Task: estimate the transition-state theory on rev-vdW-DF2//r²SCAN+rVV10 result for the reaction O-H* + ZrBr4 → O-ZrBr3* + HBr (first ligand exchange) on OH-terminated α-cristobalite SiO2(101) with 4.9 OH nm⁻² as single silanols (simulation cell of area 1.63 nm²) (remark: r2SCAN+rVV10 missed its lab check on barriers).
Answer: log10 of the reaction rate per free site (s⁻¹) from the gas phase at 1 Torr and 100 °C 3.3, log10 of the reaction rate per free site (s⁻¹) from the gas phase at 1 Torr and 200 °C 2.4, log10 of the reaction rate per free site (s⁻¹) from the gas phase at 1 Torr and 300 °C 1.9, log10 of the reaction rate per free site (s⁻¹) from the gas phase at 1 Torr and 400 °C 1.6, log10(k/s⁻¹) from the adsorbed state at 100 °C 5.1 and log10(k/s⁻¹) from the adsorbed state at 200 °C 6.7